DFT results

* Co3MnO8 in R-3m: r2SCAN+U+rVV10 average self-force constant of Co 528 N/m, average self-force constant of Mn 444 N/m, average self-force constant of O 255 N/m
* Cu$_2$PrSi$_2$ in No. 139: DFT (r2SCAN) average self-force constant of Pr 139 N/m, average self-force constant of Cu 91 N/m, average self-force constant of Si 153 N/m
* SrYCuTe2Se in Cmcm: r2SCAN+rVV10 average self-force constant of Sr 53 N/m, average self-force constant of Y 109 N/m, average self-force constant of Cu 46 N/m, average self-force constant of Te 92 N/m, average self-force constant of Se 100 N/m
* GaCu$_2$Sr in No. 166: DFT (r2SCAN) average self-force constant of Sr 50 N/m, average self-force constant of Cu 89 N/m, average self-force constant of Ga 107 N/m